Computed values

Compound; Symmetry; System; Theory; Remark; Result
Ag3VF8; C222; neutral F interstitial, 36-atom cell, from the pure elements; HSE06; doubtful: it includes the strain energy of another functional's geometry; defect formation energy -0.70 eV
monoclinic Sc3Te2Se2(001) surface; No. 12; 13.6 Å thick film; PBEsol; -; surface energy 0.37 J/m²
wurtzite-stannite Cu2HgSiSe4; -; Nb atom occupying a Si lattice site, site fraction 1/4; PBEsol; -; "net spin moment of the cell 0.926 μB; largest spin moment on one atom 0.428 μB"
rhombohedral Sc2TeS; No. 160; neutral Te vacancy defect, 28-atom simulation cell; r²SCAN; doubtful: the average over energy may be far from the value at the Fermi level itself, and can even change the other way; density of states within about 0.4 eV of the Fermi level 0.464 states/eV per atom
tetragonal Cs2PbCrCl6; No. 87; Sb atom occupying a Pb lattice site, site fraction 1/4; HSE06; doubtful: it includes the strain energy of another functional's geometry; substitution energy 2.54 eV
orthorhombic KHS; No. 26; P atom occupying a S lattice site (site 2 of 2), site fraction 1/8; GW (G0W0@r2SCAN); -; calculated gap between filled and empty levels 3.569 eV
monoclinic HfZr3S3Se5; No. 8; Bi atom occupying a Zr lattice site (next to 2 S and 4 Se), site fraction 1/6; r2SCANh; doubtful: the moment doesn't fit the electron count, so bands are partly filled on this k-mesh; "calculated widest gap near the Fermi level 0.885 eV; calculated gap between filled and empty levels 0.000 eV; net spin moment of the cell 0.503 μB; largest spin moment on one atom 0.062 μB"
monoclinic YInI6; No. 5; ultrathin sheet, layer number N = 1; MS1; -; ionization potential 6.74 eV